We ran HSEsol+SOC on Mg2SiTeSe3 (space group Cm) (remark: doubtful: it includes the strain energy of another functional's geometry) and found that its ΔE_mix vs. I-42m Mg2SiSe4 and I-42m Mg2SiTe4 is 7.592 meV/atom.